Simulation summary

BaHfN2 (I-42d) was studied in PET-MAD-S 1.6 (machine-learned potential), where its min. optical phonon freq. at Γ (imag. as negative) equals 87.89 cm^-1.

B2PSb (R3m) was studied in evGW0@r2SCAN, where its theoretical band gap Eg equals 0.96 eV.